[r2SCAN] SrCu4Ga2 (I4/mcm): ρ_calc = 7.06 g/cm^3, E_compound − E_competing phases = 30 meV atom⁻¹, crystal binding energy relative to isolated atoms = 3.52 eV/atom, density of states at the Fermi level = 0.39 per eV per atom
[r2SCAN+rVV10] GaCuCa2 (Pmc2_1): calculated energy gap = 0.00 eV